DFT results

formula  functional  remark  E$_{TS}$ − E$_{IS}$, with the reactants adsorbed separately as the initial state [eV]
the reaction Ti(NH2)F4* + H* → Ti(NH2)F3* + HF* on N/Ti-terminated TiN(100)  optB88-vdW//rev-vdW-DF2  the same calculation in rev-vdW-DF2 missed its lab check; a reactant or product has no intact minimum  1.72